{"compound": "CsKBe2Br6", "space_group": "Cm", "system": "(100) plane strained biaxially by +1.5%, remaining dimensions unchanged", "method": "PBEsol+D3(BJ)", "calculated band gap E_g [eV]": 4.45}
{"compound": "ZrCdGa2", "space_group": "P4/mmm", "method": "PET-OMat-S (machine-learned potential)", "formation energy per atom [eV atom⁻¹]": -0.38}
{"compound": "Cs2HfCl4Br2", "space_group": "C2/m", "system": "(100) plane strained biaxially by +3%, remaining dimensions unchanged", "method": "HSE06 hybrid DFT", "calculated band gap E_g [eV]": 4.98}
{"compound": "K2CaCdP2", "space_group": "P-4m2", "method": "DFT (PBEsol)", "B_0 [GPa]": 31}